Simulation summary

Ba2Ca2HfTi3O12 (P-4)
functional: PBE+U
remark: doubtful: it includes the strain energy of another functional's geometry
formation energy referenced to the I-42m phases of BaCaTi2O6 and BaCaHf2O6: 4.197 meV atom⁻¹